Simulation summary

r2SCAN+U run on MgMnGa₂O₆ in #146 finished: electron effective mass = 3.70 electron masses
r2SCAN+rVV10 run on C12H22CoN4O6 in P-1 finished: elastic constant (C24) = 6.3 GPa, elastic constant (C25) = -4.3 GPa, elastic constant (C26) = 1.4 GPa, elastic constant (C34) = -3.7 GPa, elastic constant (C35) = 3.8 GPa, elastic constant (C36) = -2.6 GPa
DFT (r2SCAN) run on SrAg₂Ta₂O₇ in #71 finished: distance to the next valence band = 0.16 eV
DFT (r2SCAN) run on Ti₂RhSi₂ in #127 finished: electrons per atom (filled shells, Ti 3d) = 3.0, band centre from the Fermi level (filled shells, Ti 3d) = -1.98 eV, electrons per atom (filled shells, Rh 4d) = 8.3, band centre from the Fermi level (filled shells, Rh 4d) = -3.31 eV, electrons per atom (filled shells, Si 3p) = 3.0, band centre from the Fermi level (filled shells, Si 3p) = -3.92 eV
DFT (r2SCAN) run on BaHg₄F₁₂ in #229 finished: states at the Fermi level per eV per atom of its element (Ba 5d) = 0.006, states at the Fermi level per eV per atom of its element (Hg 5d) = 0.44, states at the Fermi level per eV per atom of its element (F 2p) = 0.25
DFT (r2SCAN) run on Ti₄CBi₂ in #139 finished: mean Bader basin volume (Ti) = 11.9 Å³, mean Bader basin volume (C) = 13.4 Å³, mean Bader basin volume (Bi) = 34.8 Å³
r2SCAN+rVV10 run on Li₂TlInCl₆ in #148 finished: hole mass (in the ab plane) = 3.2 m_e, hole mass (along c) = 0.99 m_e
DFT (r2SCAN) run on CuWO3F2 in P21/m finished: electrons per atom (filled shells, Cu 3d) = 9.1, band centre from the valence band top (filled shells, Cu 3d) = -1.62 eV, electrons per atom (filled shells, W 5d) = 3.0, band centre from the valence band top (filled shells, W 5d) = -4.58 eV, electrons per atom (filled shells, O 2p) = 4.8, band centre from the valence band top (filled shells, O 2p) = -2.89 eV